Computed values

## the reaction cyclo[C(CH3)CH2CH2CHCH]* → MeCpH* + H* on Pt(111), MeCpH: 1-methylcyclopentadiene
harmonic transition-state theory on r2SCAN+rVV10//rev-vdW-DF2 results
remark: the same calculation in rev-vdW-DF2 missed its lab check on barriers
log10 of the forward rate constant in s⁻¹ (200 °C): 7.3
log10 of the forward rate constant in s⁻¹ (300 °C): 8.3
log10 of the forward rate constant in s⁻¹ (400 °C): 9.0
log10 of the backward rate constant in s⁻¹ (300 °C, per site at unit coverages): 3.6

## H–I bond cleavage in adsorbed HI, leaving H* and I*, on NiSi(111) with mixed Ni/Si termination
harmonic transition-state theory on RPBE//rev-vdW-DF2 results
remark: the saddle is mainly another motion than the bond's breaking
log10 of the forward rate constant in s⁻¹ (200 °C): 12.3
log10 of the forward rate constant in s⁻¹ (300 °C): 12.4
log10 of the forward rate constant in s⁻¹ (400 °C): 12.4
log10 of the backward rate constant in s⁻¹ (300 °C, per site at unit coverages): -3.0
log10 of the reaction probability per collision from the gas (300 °C): -3.0

## surface step CH2C(O)CHC(CH2)O* + O* → CH2C(O)CHC(CH)O* + OH* on the (10-11) face of ruthenium
harmonic transition-state theory on RPBE//rev-vdW-DF2 results
log10 of the forward rate constant in s⁻¹ (200 °C, per site at unit coverages): -5.1
log10 of the forward rate constant in s⁻¹ (300 °C, per site at unit coverages): -1.9
log10 of the forward rate constant in s⁻¹ (400 °C, per site at unit coverages): 0.3
log10 of the backward rate constant in s⁻¹ (300 °C, per site at unit coverages): 5.4

## F atom transfer from adsorbed CCCHCCF2 to the Al-terminated θ-CuAl2(001) surface, leaving CCCHCCF*
harmonic transition-state theory on RPBE//rev-vdW-DF2 results
log10 of the forward rate constant in s⁻¹ (200 °C): 9.6
log10 of the forward rate constant in s⁻¹ (300 °C): 10.1
log10 of the forward rate constant in s⁻¹ (400 °C): 10.5
log10 of the backward rate constant in s⁻¹ (300 °C, per site at unit coverages): -10.4

## the reaction SiH3Cl* → SiH2Cl* + H* on Si-terminated NiSi2(111)
harmonic transition-state theory on rev-vdW-DF2 results
remark: this method missed its lab check on barriers
log10 of the forward rate constant in s⁻¹ (200 °C): 6.8
log10 of the forward rate constant in s⁻¹ (300 °C): 7.6
log10 of the forward rate constant in s⁻¹ (400 °C): 8.2
log10 of the backward rate constant in s⁻¹ (300 °C, per site at unit coverages): 1.9
log10 of the reaction probability per collision from the gas (300 °C): -5.1

## the reaction Rh(MeCp)(chd)* + O* → Rh(chd)* + cyclo[C(CH3)(O)CHCHCHCH]* on Rh(211), chd: 1,3-cyclohexadiene
harmonic transition-state theory on rev-vdW-DF2 results
remark: this method missed its lab check on barriers; the barrier may be too low, as DFT didn't follow the whole path; only an estimate, as no saddle converged
log10 of the forward rate constant in s⁻¹ (200 °C, per site at unit coverages): 0.3
log10 of the forward rate constant in s⁻¹ (300 °C, per site at unit coverages): 2.5
log10 of the forward rate constant in s⁻¹ (400 °C, per site at unit coverages): 4.1
log10 of the backward rate constant in s⁻¹ (300 °C, per site at unit coverages): -5.9

## the reaction Ir(CH2CHCHCH2)* + O* → Ir(CH2CHCCH2)* + OH* on Ir(211)
harmonic transition-state theory on r2SCAN+rVV10//rev-vdW-DF2 results
remark: the same calculation in rev-vdW-DF2 missed its lab check on barriers
log10 of the forward rate constant in s⁻¹ (200 °C, per site at unit coverages): -7.2
log10 of the forward rate constant in s⁻¹ (300 °C, per site at unit coverages): -3.6
log10 of the forward rate constant in s⁻¹ (400 °C, per site at unit coverages): -1.1
log10 of the backward rate constant in s⁻¹ (300 °C, per site at unit coverages): -0.4

## BHBr2(a) → BBr2(a) + H(a) on the Mo(110) facet
harmonic transition-state theory on r2SCAN+rVV10//rev-vdW-DF2 results
remark: the same calculation in rev-vdW-DF2 missed its lab check on barriers; only an estimate, as no saddle converged; a reactant or product has no intact minimum; further bonds break past the saddle
log10 of the forward rate constant in s⁻¹ (200 °C): 8.8
log10 of the forward rate constant in s⁻¹ (300 °C): 9.6
log10 of the forward rate constant in s⁻¹ (400 °C): 10.3
log10 of the reaction probability per collision from the gas (300 °C): 0.0

## the reaction NH2* + O* → NH* + OH* on Si-terminated TaSi2(10-12)
harmonic transition-state theory on rev-vdW-DF2 results
remark: this method missed its lab check on barriers; the surface itself rearranges; the barrier may be too low, as DFT didn't follow the whole path
log10 of the forward rate constant in s⁻¹ (200 °C, per site at unit coverages): 2.3
log10 of the forward rate constant in s⁻¹ (300 °C, per site at unit coverages): 4.1
log10 of the forward rate constant in s⁻¹ (400 °C, per site at unit coverages): 5.4
log10 of the backward rate constant in s⁻¹ (300 °C, per site at unit coverages): 8.0

## the reaction MoI3* → MoI2* + I* on Si-terminated Mo3Si(110)
harmonic transition-state theory on r2SCAN+rVV10//rev-vdW-DF2 results
remark: the same calculation in rev-vdW-DF2 missed its lab check on barriers
log10 of the forward rate constant in s⁻¹ (200 °C): 9.2
log10 of the forward rate constant in s⁻¹ (300 °C): 9.7
log10 of the forward rate constant in s⁻¹ (400 °C): 10.1
log10 of the backward rate constant in s⁻¹ (300 °C, per site at unit coverages): 10.8

## elementary step Al(N(CH3)2)F* → N(CH3)2* + AlF* over CoAl(110) (Al/Co-terminated)
harmonic transition-state theory on rev-vdW-DF2 results
remark: this method missed its lab check on barriers
log10 of the forward rate constant in s⁻¹ (200 °C): 7.0
log10 of the forward rate constant in s⁻¹ (300 °C): 7.9
log10 of the forward rate constant in s⁻¹ (400 °C): 8.6
log10 of the backward rate constant in s⁻¹ (300 °C, per site at unit coverages): 9.3

## the reaction H2O* → OH* + H* on Si-terminated tetragonal MoSi2(112) precovered with 7.3 O per nm², 1.24 nm² cell
harmonic transition-state theory on optB88-vdW//rev-vdW-DF2 results
remark: the same calculation in rev-vdW-DF2 missed its lab check on clean surfaces' barriers; the surface itself rearranges; the layer rearranges into a lower form than its reference; the layer has a lower arrangement that the search missed; the barrier may be too high, as the path starts above the reactants' lowest state; counts from the reactant's rearranged layer; the top may be too high, as its layer is in a higher form than the reactant's; may include a further rebuilding of the surface
log10 of the forward rate constant in s⁻¹ (200 °C): 6.8
log10 of the forward rate constant in s⁻¹ (300 °C): 7.9
log10 of the forward rate constant in s⁻¹ (400 °C): 8.8
log10 of the backward rate constant in s⁻¹ (300 °C, per site at unit coverages): -3.6

## scission of chemisorbed Ta(CH2) into adsorbed Ta and adsorbed CH2 on Al-terminated Al3Ta(110)
harmonic transition-state theory on r2SCAN+rVV10//rev-vdW-DF2 results
remark: the same calculation in rev-vdW-DF2 missed its lab check on barriers; the saddle has no imaginary mode on a rigid slab
log10 of the forward rate constant in s⁻¹ (200 °C): -4.9
log10 of the forward rate constant in s⁻¹ (300 °C): -2.0
log10 of the forward rate constant in s⁻¹ (400 °C): 0.1
log10 of the backward rate constant in s⁻¹ (300 °C, per site at unit coverages): 6.1

## loss of one H atom from adsorbed CHNH2 to the Co/Si-terminated CoSi(100) surface, leaving CHNH* and H*
harmonic transition-state theory on RPBE//rev-vdW-DF2 results
log10 of the forward rate constant in s⁻¹ (200 °C): 2.8
log10 of the forward rate constant in s⁻¹ (300 °C): 4.6
log10 of the forward rate constant in s⁻¹ (400 °C): 5.9
log10 of the backward rate constant in s⁻¹ (300 °C, per site at unit coverages): 4.8

## the reaction Mo(NH2)F3* → Mo(NH)F3* + H* on Mo/N-terminated β-Mo2N(001)
harmonic transition-state theory on RPBE//rev-vdW-DF2 results
remark: the program warned about an electronic state
log10 of the forward rate constant in s⁻¹ (200 °C): 1.8
log10 of the forward rate constant in s⁻¹ (300 °C): 3.8
log10 of the forward rate constant in s⁻¹ (400 °C): 5.2
log10 of the backward rate constant in s⁻¹ (300 °C, per site at unit coverages): 1.6

## elementary step CH4* → CH3* + H* on the Si-terminated (011) surface of IrSi (axes b < a < c)
harmonic transition-state theory on r2SCAN+rVV10//rev-vdW-DF2 results
remark: the same calculation in rev-vdW-DF2 missed its lab check on barriers
log10 of the forward rate constant in s⁻¹ (200 °C): 1.4
log10 of the forward rate constant in s⁻¹ (300 °C): 2.9
log10 of the forward rate constant in s⁻¹ (400 °C): 4.0
log10 of the backward rate constant in s⁻¹ (300 °C, per site at unit coverages): -1.3
log10 of the reaction probability per collision from the gas (300 °C): -8.0

## elementary step *CH3CHCH3 → *CH3CCH3 + *H on the Si/Ti-terminated (131) facet of TiSi2 (C54 structure, a < b < c)
harmonic transition-state theory on optB88-vdW//rev-vdW-DF2 results
remark: the same calculation in rev-vdW-DF2 missed its lab check on barriers
log10 of the forward rate constant in s⁻¹ (200 °C): 6.0
log10 of the forward rate constant in s⁻¹ (300 °C): 7.2
log10 of the forward rate constant in s⁻¹ (400 °C): 8.0
log10 of the backward rate constant in s⁻¹ (300 °C, per site at unit coverages): 8.6

## Langmuir–Hinshelwood step RhCl₃* + SiH₃* → RhCl₂* + SiH₃Cl* on the Si termination of RhSi(011) (structure type MnP, lattice constants b < a < c)
harmonic transition-state theory on optB88-vdW//rev-vdW-DF2 results
remark: the same calculation in rev-vdW-DF2 missed its lab check on barriers; further bonds break past the saddle
log10 of the forward rate constant in s⁻¹ (200 °C, per site at unit coverages): 10.3
log10 of the forward rate constant in s⁻¹ (300 °C, per site at unit coverages): 11.0
log10 of the forward rate constant in s⁻¹ (400 °C, per site at unit coverages): 11.4
log10 of the backward rate constant in s⁻¹ (300 °C, per site at unit coverages): 13.1

## surface step Al(CH3)2* + TiI4* → Al(CH3)2I* + TiI3* on the aluminum-terminated (110) face of Al3Ti
harmonic transition-state theory on RPBE//rev-vdW-DF2 results
remark: the saddle is only one stage's, and another may be higher; DFT didn't follow the whole path; further bonds break past the saddle
log10 of the forward rate constant in s⁻¹ (200 °C, per site at unit coverages): 8.2
log10 of the forward rate constant in s⁻¹ (300 °C, per site at unit coverages): 8.8
log10 of the forward rate constant in s⁻¹ (400 °C, per site at unit coverages): 9.3

## the reaction CH3CH(CH)NCHCNC(CH2)CH2* + O* → CH3CH(C)NCHCNC(CH2)CH2* + OH* on Ni(111)
harmonic transition-state theory on optB88-vdW//rev-vdW-DF2 results
remark: the same calculation in rev-vdW-DF2 missed its lab check on barriers
log10 of the forward rate constant in s⁻¹ (200 °C, per site at unit coverages): 0.0
log10 of the forward rate constant in s⁻¹ (300 °C, per site at unit coverages): 2.3
log10 of the forward rate constant in s⁻¹ (400 °C, per site at unit coverages): 4.0
log10 of the backward rate constant in s⁻¹ (300 °C, per site at unit coverages): 2.7